First-principles data

Y3Mg3Rh2Ga (P-62m) by r²SCAN => nearest neighbours (Mg–Ga) 2.75 Å, nearest neighbours (Mg–Rh) 2.79 Å, nearest neighbours (Y–Rh) 3.01 Å
NbFeCo2 (P4/mmm) by r²SCAN => nearest neighbours (Fe–Co) 2.58 Å, nearest neighbours (Nb–Co) 2.58 Å
K3HPo (Pm-3m) by r2SCAN+rVV10 => nearest neighbours (K–H) 2.69 Å, nearest neighbours (K–Po) 3.80 Å
Ti3Pt2In3 (P-62m) by r²SCAN => nearest neighbours (Ti–Pt) 2.71 Å, nearest neighbours (Pt–In) 2.90 Å
Ni6GeAs (P4/mmm) by r²SCAN => nearest neighbours (Ni–Ni) 2.49 Å, nearest neighbours (Ni–As) 2.50 Å, nearest neighbours (Ni–Ge) 2.50 Å
WCrMnGa (F-43m) by r²SCAN => nearest neighbours (Cr–Ga) 2.57 Å, nearest neighbours (W–Cr) 2.57 Å, nearest neighbours (W–Mn) 2.57 Å
Remeika phase Pr3Co4Sn13 by r²SCAN => nearest neighbours (Co–Sn) 2.61 Å, nearest neighbours (Sn–Sn) 3.03 Å, nearest neighbours (Pr–Sn) 3.32 Å
ordered Zr0.75Ti0.25S2 (R-3m) by r2SCAN+rVV10 => nearest neighbours (Ti–S) 2.46 Å, nearest neighbours (Zr–S) 2.55 Å